DFT results

[HSE06] alpha-quartz silicon dioxide, gallium–sodium complex (Ga_Si–Na_i): transition level ε(+/0) measured from the VBM = 0.51 eV, transition level ε(+/0) measured down from the CBM = 7.27 eV
[r2SCAN+rVV10 with HSE06 band edges] CaYCuTeSe2 in No. 63, chromium dopant on a copper site (Cr_Cu) (remark: further charges may be stable): number of unpaired electrons in the +1 charge state = 4, number of unpaired electrons in the 0 charge state = 5